Calculated properties

* wurtzite AlN co-doped with Zn (8.33% of cation sites) and Zr (8.33% of cation sites), (0001) film at -1% biaxial strain, one quasi-random Al40Zn4Zr4N48 cell, uniform polarization reversal through the layered hexagonal structure: r2SCAN (remark: not checked against measurements) polarization switching barrier 431.2 meV per formula unit, ΔE between final and initial polarization states, E_final − E_initial, with dopants kept on their original sites 2.6 meV per formula unit, Ps along c (ΔP/2) 130.2 μC/cm²
* HfO2 in Pca21, Si on Hf's site next to Ti on Hf's site, charge +1, spin 1/2, about C1 symmetry, nucleus: Ti with 6 O at 1.84 to 2.24 Å, part of the defect, 5.13 Å from the atom with the most spin: HSE06 (remark: a lower, rearranged state exists; the electron may be partly the host's own) net spin within the atom's Voronoi cell 0.000 electrons
* reaction Co(tmeda)(C2H5)Cl* → Co(tmeda)(C2H4)Cl* + H* on Co(0001), tmeda: tetramethylethylenediamine: harmonic transition-state theory on optB88-vdW//rev-vdW-DF2 (remark: the same calculation in rev-vdW-DF2 missed its lab check on barriers; the barrier may be far too high, as the path may not begin at the reactant's lowest pose; further bonds break past the saddle) lg(k_fwd/s⁻¹) at 200 °C -3.1, lg(k_fwd/s⁻¹) at 300 °C -0.5, lg(k_fwd/s⁻¹) at 400 °C 1.3
* breaking of the Si-Ge bond in a cluster model of SiGe, SiH₂(GeH₃)-GeH₃, on reaction with F⁻ in the aqueous phase, 1 further explicit water, etchant at 1 mol/L, associative path: LC-ωPBE-D3(BJ)/SMD//B3LYP-D4 (remark: this method missed its lab check; with so few waters the separated reactants lie too high, so the etchant seems too reactive) ΔG of the reactant complex vs. separated reactants (25 °C) 28.7 kJ/mol, Gibbs free energy of the first transition state (Si-F bond formation) relative to the separated reactants at 25 °C 36.7 kJ/mol, free-energy difference at 25 °C (first intermediate, an adduct, minus separated reactants) 19.3 kJ/mol, free energy of intermediate 2, with the bond cleaved and a new group on the centre, relative to the isolated reactants at 25 °C 50.8 kJ/mol, Gibbs free energy of intermediate 3 (bond cleaved, new group on the central atom) relative to the separated reactants at 25 °C 54.2 kJ/mol, Gibbs free energy of the fourth transition state (H transfer) relative to the separated reactants at 25 °C 59.3 kJ/mol
* cubic Y₂O₃, N-Ge pair (N_O–Ge_Y), charge +1, spin 1/2, on the Y site with 6 O at a mean 2.28 Å, about C1 symmetry, nucleus: O with 4 Y at 2.19 to 2.31 Å, 4.69 Å from the atom with the most spin: r2SCAN on HSE06 geometries ¹⁷O nuclear quadrupole coupling e²Qq/h -0.89 MHz, net spin within the atom's Voronoi cell 0.008 electrons
* SiH₃SiH₂SiH₂ adsorbed on the Si-terminated (101̄2) face of TaSi₂ after preadsorption of 7.9 CH₃O species per nm², 1.53 nm² cell: rev-vdW-DF2 (remark: the surface itself rearranges; the layer rearranges into a lower form than its reference; the layer has a lower arrangement that the search missed; the search may have missed a lower arrangement of the layer; may include a further rebuilding of the surface) shortest silicon-silicon bond from adsorbate to surface 2.40 angstrom, max. Si-H bond length (adsorbate) 1.51 angstrom, longest intra-adsorbate Si-Si bond length 2.37 angstrom
* OOH adsorbed on Ir(111) precovered with 9.7 O per nm², 1.03 nm² cell: rev-vdW-DF2 (remark: this method missed its lab check on clean surfaces; the layer rearranges into a higher form than its reference, and a lower one may exist; an adsorbed state may be short-lived; the search may have missed a lower arrangement of the layer) change in adsorption energy relative to the clean surface (positive = weaker binding) 0.42 eV
* cleavage of hydrogen from surface-bound COOH, with CO₂ and H both staying adsorbed, on NiAl(100) terminated by aluminum: harmonic transition-state theory on r2SCAN+rVV10//rev-vdW-DF2 (remark: the same calculation in rev-vdW-DF2 missed its lab check on barriers) lg(k_fwd/s⁻¹) at 200 °C 5.8, lg(k_fwd/s⁻¹) at 300 °C 7.0, lg(k_fwd/s⁻¹) at 400 °C 7.8, lg(k_rev/s⁻¹) at 300 °C, site-normalised, unit coverages -3.9
* the reaction Mo(C6H6)2* + O* → Mo(C6H6)* + cyclo[CH(O)CHCHCHCHCH]* on Mo(321): harmonic transition-state theory on r2SCAN+rVV10//rev-vdW-DF2 (remark: the same calculation in rev-vdW-DF2 missed its lab check on barriers; an adsorbate's ring lies on the surface, and has nearly left its metal; the barrier may be far too high, as the path may not begin at the reactant's lowest pose; only an estimate, as no saddle converged) log₁₀(k1/s⁻¹), forward step, per site with θ = 1 for each adsorbed reactant, T = 200 °C -14.8, log₁₀(k1/s⁻¹), forward step, per site with θ = 1 for each adsorbed reactant, T = 300 °C -9.9, log₁₀(k1/s⁻¹), forward step, per site with θ = 1 for each adsorbed reactant, T = 400 °C -6.4
* O vacancy near the interface of an amorphous SiO₂ layer on a MoS₂ monolayer, 5.5 Å into the amorphous SiO2 from interface 2, at a site bonded to 2 Si: r2SCAN+rVV10 (remark: one site in one model; one charge is only metastable; the same calculation in HSE06 missed its lab check) Fermi level at the +1/0 charge-state crossover, relative to the monolayer MoS₂ VBM -1.88 eV
* amorphous Ga-Zn oxide (Ga:Zn = 1:1), Ga atom (bonded to 4 O; 3.58 Å from the defect) at an O vacancy (charge 0; the missing O was bonded to 2 Ga and 1 Zn; nearest metals Ga at 1.5 Å, Ga at 1.7 Å, Ga at 3.5 Å, Ga at 3.6 Å and Zn at 3.6 Å): r2SCAN (remark: not checked against measurements; a learned potential made the glass; includes a lasting rearrangement of the glass; with the core hole its sign may differ) initial-state Ga 1s core-level binding energy shift relative to the Ga average in the defect-free film -0.07 eV, ΔEB(Ga 1s, initial state) with respect to the same site in the defect-free cell -0.06 eV
* the aqueous oxidation of the Ge-Ge bond of GeH(OH)2-GeH3 (a cluster model of germanium) by H2O2 with HF, 3 further explicit waters, etchant at 1 mol/L, its parts already together, multistep oxidation: B3LYP-D4/C-PCM (remark: this method missed its lab check; ωB97M-V's barriers for Ge and SiGe are far above those from measured etch rates) free-energy increase ΔG at 25 °C between the two states identified by ωB97M-V as setting the barrier 102.1 kJ/mol
* orthorhombic Ta₃N₅, Pt interstitial (Ptᵢ): DD-RSH-CAM (remark: a lower state may be missing; spin-orbit coupling matters here, and is left out; less sure for a partly filled d or f shell; this method missed its lab check) trap level Et − Ev (+2/0) 1.54 eV, trap depth Ec − Et (+2/0) 0.77 eV
* low quartz (SiO₂), Na-C pair (Naᵢ–C_Si), charge 0, spin 1/2, about C1 symmetry, nucleus: O with 1 C at 1.37 Å, 1 Si at 1.65 Å and 1 Na at 2.77 Å, 1.37 Å from the atom with the most spin: r2SCAN on HSE06 geometries (remark: in a test radical the isotropic part was over 25% off the all-electron value) isotropic part of the ¹⁷O hyperfine tensor -13.5 MHz, ¹⁷O dipolar hyperfine coupling T (A∥ = a_iso + 2T) -16.4 MHz
* wurtzite AlN co-doped with Ca (16.7% of cation sites) and Ti (16.7% of cation sites), (0001) film at -2% biaxial strain, one quasi-random Al32Ca8Ti8N48 cell, lowest unconstrained path found for polarization reversal in 48 formula units: HSE06 on r2SCAN+rVV10 geometries calculated energy gap (at the transition state) 2.71 eV
* a-GaZnO (Ga:Zn = 1:5), O atom (neighbours Ga at 1.80 Å (which has 3 O), Ga at 1.86 Å (4 O), Zn at 1.99 Å (4 O); 2.76 Å from the defect) at an O vacancy (charge +2; the missing O was bonded to 2 Ga and 1 Zn; nearest metals Ga at 2.1 Å, Zn at 2.6 Å, Zn at 3.0 Å, Ga at 3.3 Å and Zn at 3.4 Å): r2SCAN (remark: not checked against measurements; a learned potential made the glass; without the cell's charged background, about 0.2 eV higher per unit of positive charge; with the core hole its sign may differ) initial-state O 1s core-level binding energy shift relative to the O average in the defect-free film 0.60 eV, ΔEB(O 1s, initial state) with respect to the same site in the defect-free cell 0.78 eV
* gaseous MoCp2Cl2, name: dichlorobis(cyclopentadienyl)molybdenum: G0W0@ωB97X-D3(BJ)//ωB97X-D3(BJ) (remark: not checked against measurements) ionisation energy of occupied level 7, counted from the highest, degenerate levels grouped 10.6 eV, ionisation energy of occupied level 8, counted from the highest, degenerate levels grouped 10.7 eV, ionisation energy of occupied level 9, counted from the highest, degenerate levels grouped 11.1 eV, ionisation energy of occupied level 10, counted from the highest, degenerate levels grouped 11.1 eV, ionisation energy of occupied level 11, counted from the highest, degenerate levels grouped 13.2 eV, ionisation energy of occupied level 12, counted from the highest, degenerate levels grouped 13.8 eV
* zinc-blende BN, H interstitial (Hᵢ), net spin 0 μB at charge +1 and 1 μB at charge 0: r2SCAN + one-dimensional multiphonon theory with HSE06 coupling (remark: from an extrapolated curve; such values missed their lab check badly, and real capture can be far faster) electron trapping cross-section at 300 K, direct multiphonon mechanism, trap charge +1 before capture 3e-14 cm²
* gas-phase dissociative electron attachment e⁻ + FeCp(SiH3)(CO)2 → Fe(SiH3)(CO)2⁻ (rearranged) + Cp: ωB97M-V//ωB97X-D3(BJ) (remark: not checked against measurements; the double hybrid and the other functionals disagree; spin-contaminated) reaction threshold energy from thermochemistry at 0 K 2.29 eV
* protonolysis reaction NbF₅ + CH₃C(O)OH → Nb(CH₃C(O)O)F₄ + HF in the gas phase: r2SCAN-D4//ωB97X-D3(BJ) (remark: the same calculation in ωB97M-V missed its lab check on activation energies; the saddle lies below the separated products) ΔH‡(298 K) relative to separated reactants on the singlet surface -15.8 kJ/mol
* 4H-SiC in #186, Mn atom occupying a Si lattice site (Mn_Si), 4H polytype, quasi-cubic (k) Si site, charge -1, 4 unpaired electrons: r2SCAN (remark: rough, as its electronic state depends on the k-points; sensitive to a small gap between the defect's levels) smallest eigenvalue of the on-site force-constant matrix of Mn 12.5 eV/Å², Mn self-force constant in the principal direction of intermediate stiffness 18.4 eV/Å², Mn self-force constant along the stiffest principal axis 19.0 eV/Å²
* ZnO, vacancy-S pair (V_O–S_O), charge +1, spin 1/2, about Cs symmetry, nucleus: O with 4 Zn at 1.93 to 2.00 Å, 1.93 Å from the atom with the most spin, mean of 2 alike: r2SCAN on HSE06 geometries (remark: this charge is never the stable one) ¹⁷O nuclear quadrupole coupling e²Qq/h -1.46 MHz, net spin within the atom's Voronoi cell 0.027 electrons
* the reaction CH3Cl* → CH3* + Cl* on Al/Cu-terminated θ-CuAl2(101): optB88-vdW//rev-vdW-DF2 (remark: the same calculation in rev-vdW-DF2 missed its lab check) activation energy (Ea) relative to the adsorbed reactant state 0.60 eV, Ea,app (from the gas-phase reactant) 0.26 eV
* RuAl in #221, Re diffusion via vacancies, on Al's site, paired with a vacancy of Al: PBEsol on r2SCAN geometries (remark: not checked against measurements; the vacancy wasn't relaxed in its final electronic state; in the lowest pair an atom of Ru has filled the Al vacancy and left its own site empty) impurity–vacancy binding energy (positive if attractive) 0.17 eV
* MgO, vacancy-N pair (V_Mg–N_O), charge +1, Cs symmetry: r2SCAN length of the defect's N-O bond 1.319 angstrom, total spin moment m_spin 2 Bohr magnetons
* In₂O₃ with an amorphous structure, O atom (neighbours In at 2.17 Å (which has 6 O), In at 2.18 Å (6 O), In at 2.29 Å (6 O), In at 2.37 Å (6 O)), defect-free, quenched sample 5, 1 eV broadening, energy scale calibrated to ZnO's measured peak: r2SCAN with half a core hole (remark: not checked against measurements; a learned potential made the glass) peak absorption cross section at the oxygen K edge (1st peak out of 2) 1.08 Mb, O K-edge XAS peak cross-section (peak 2 of 2) 1.08 Mb
* atomic Cl on the Ru(10-10) surface, 1.4 Cl atoms/nm², most stable site: rev-vdW-DF2 Cl local vibrational mode (LVM) frequency, lowest of three, host frozen 77 cm⁻¹, vibrational wavenumber of Cl in the frozen host (intermediate mode of three) 147 cm⁻¹, highest of the three vibrational frequencies of Cl (host atoms fixed) 266 cm⁻¹
* amorphous-phase GeSe, reaction Ge-Ge + NH3 → Ge-NH2 + H-Ge of one molecule with one Ge-Ge bond, lowest found in a search over such bonds: rev-vdW-DF2 on r2SCAN+rVV10 geometries (remark: the same calculation in r2SCAN+rVV10 missed its lab check on reaction energies; a learned potential made the glass) reaction energy ΔE referenced to the isolated molecule and the bare glass, negative if favorable 0.59 eV
* reaction ZrHCl₃* + H* → ZrCl₃* + H₂* on Al-terminated D023-ZrAl₃(110): r2SCAN+rVV10//rev-vdW-DF2 (remark: this method puts whole depositions too far uphill) reaction energy for separately adsorbed reactants and products 1.20 eV
* WCl5 adsorbed on bare AlN(10-10), coverage 1.08 per nm², intact: RPBE-D3//r2SCAN+rVV10 (remark: not checked against measurements; at best metastable, as a reacted form is lower in r2SCAN+rVV10) adsorption energy (negative if bound) -5.26 eV
* reaction Sc(Me-amd)3* → Sc(CH3NC(CH3)NCH2)(Me-amd)2* + H* on Al/Sc-terminated Al3Sc(111) precovered with 2.5 CH3CH(CH2)CH3 per nm², 2.03 nm² cell, Me-amd: N,N'-dimethylacetamidinate: harmonic transition-state theory on optB88-vdW//rev-vdW-DF2 (remark: the same calculation in rev-vdW-DF2 missed its lab check on clean surfaces' barriers; may be too fast, as any rise to the separated fragments isn't counted) lg(k_fwd/s⁻¹) at 200 °C 4.8, lg(k_fwd/s⁻¹) at 300 °C 6.3, lg(k_fwd/s⁻¹) at 400 °C 7.4, log10(reaction probability per collision from the gas) at 300 °C, site blocking by the layer ignored 0.0
* amorphous In-Ga-Zn oxide (In:Ga:Zn = 5:1:3), O atom (bonded to 2 In and 1 Ga; to 3 In and 1 Ga without the defect; 2.86 Å from the defect) at interstitial H (charge -1; as a hydroxyl; nearest metals Zn at 2.3 Å, In at 2.6 Å, Ga at 2.8 Å, In at 2.9 Å and Zn at 3.0 Å): LAK on r2SCAN geometries (remark: such values missed their lab check; a learned potential made the glass; it may ionize in a larger cell; metals trap two of the electrons, and in HSE06 such forms are almost never as stable as charge +1) NQCC C_Q for ¹⁷O -2.34 MHz